DFT results

Within DFT-r2SCAN, a Cd vacancy defect next to a Br-on-Te substitution in cubic cadmium telluride (charge -1, atom: Cd with 3 Te at 2.82 Å and 1 Br at 2.84 Å, 2.8 Å from the defect) is found to have a Bader charge of Cd (ground state) of 0.67 e and a change in the Bader charge of Cd (from the perfect crystal) of 0.07 e.